Simulation summary

With DFT-r2SCAN, we obtain for near-interface C_Si in SiO2/4H-SiC (polar faces) (2.3 Å into the amorphous SiO2 from interface 2, the C face, (000-1), of 4H-SiC against SiO2, at a site bonded to 4 O, Fermi level at the VBM of 4H-SiC, against graphite and Si) (remark: one site in one model; not checked against measurements) a formation energy (charge +1) of 8.00 eV.